Calculated properties

ωB97M-V//ωB97X-D3(BJ) run on the gas-phase dissociation GaCl3(NMe3)⁻ → GaCl2(NMe3) + Cl⁻ (remark: not checked against measurements) finished: D(0 K) = 1.48 eV
one-shot HSE06 on r2SCAN+rVV10 orbitals and geometries run on substrate-free HfO₂ film 8 cation layers thick, cut parallel to the (100) plane of the tetragonal P42/nmc crystal, top and bottom surfaces each with 2 H₂O added per 37 Å², Miller indices of the 3.6 × 3.6 × 5.2 Å cell (remark: not checked against measurements; sensitive to the arrangement of H; the k-mesh can miss a band edge) finished: depth of the bulk conduction band minimum below the mean vacuum level of the two faces = -0.15 eV
DD-RSH-CAM run on 3C-silicon carbide in No. 216, Au(Si) finished: zero-phonon line (ZPL) for electron capture at q = +1 = 1.72 eV, Franck-Condon shift dFC for capture of an electron by a center of charge +1 = 0.23 eV, mean phonon energy Eph for capture of an electron by the +1 charge state = 81 meV, lower bound on the electron–phonon coupling strength (Huang–Rhys S) for electron capture at defect charge +1 = 2.9, classical barrier for nonradiative electron capture in the +1 charge state = 2.37 eV, vertical emission energy for radiative electron capture by the +1 state = 1.49 eV
rev-vdW-DF2//r2SCAN+rVV10 run on a-SiO₂ with 4.1 F/nm², reaction RuO4 → RuO4 (which only trades O with the surface, and is left with no bond to it), lateral cell area: 1.45 nm² (remark: not checked against measurements; a product has no bond to the surface, and might desorb; one patch of a glass that a learned potential made; other bonds change too; the slab has a lower form) finished: reaction energy with the products still adsorbed, referenced to the separated reactants = -0.23 eV
CCSD(T)//ωB97X-D3(BJ) run on gaseous BCl2(OEt), name: dichloro(ethoxy)borane (remark: not checked against measurements; the ion is at best metastable; a dipole-bound anion wouldn't show in this basis) finished: adiabatic electron affinity EA_ad = -0.31 eV
DFT-LDA run on tetragonal (P42/nmc) HfO2 with Co on 9.38% of the cation sites and compensating vacancies on 4.69% of the O sites, stress-free, one quasi-random Hf29Co3O61 cell (remark: the same calculation in r2SCAN+rVV10 missed its lab check; the tetragonal cell is distorted, and is tetragonal only on average) finished: energy referenced to the polar Pca21 structure = -37.5 meV per formula unit
ωB97M-V//ωB97X-D3(BJ) run on CF₃⁺ + Br dissociation pathway of isolated CF₃Br⁺ (remark: not checked against measurements; a structure keeps a stray imaginary mode) finished: D(0 K) = 0.66 eV
DFT (r2SCAN) run on HfZrO4 in Pc, Ga on Hf's site next to interstitial H, polar orthorhombic phase, Hf and Zr in alternate (001) planes, charge -2, C1 symmetry (remark: the structure may be metastable in r2SCAN) finished: H–Zr bond length at the defect = 1.956 Å, net spin magnetic moment = 0 μB